Within r2SCAN, La28Pd11As (Cm) (remark: the magnetic order is undecided) is found to have a net spin moment of 0.05 μB per atom.
VSe5 (Cmcm) was studied in r2SCAN+D4, where its net spin moment equals 0.00 μB per atom.
the cesium magnesium bromide Cs2MgBr4 (Pnma, No. 62) was studied in r2SCAN+rVV10, where its net spin moment equals 0.00 μB per atom.
the barium copper oxide BaCu2O2 (I41/amd, No. 141) was studied in HSE06, where its net spin moment equals 0.00 μB per atom.
Within r2SCAN+U, the tin vanadium oxide SnV3O9 (Cc, No. 9) (remark: the magnetic order is undecided) is found to have a net spin moment of 0.08 μB per atom.
Y3MnB7 (Cmcm) was studied in r2SCAN, where its net spin moment equals 0.00 μB per atom.
Within r2SCAN, hcp Eu is found to have a net spin moment of 0.00 μB per atom.
Within HSE06, Ag2HgSnSe2S2 (C2, No. 5) is found to have a net spin moment of 0.00 μB per atom.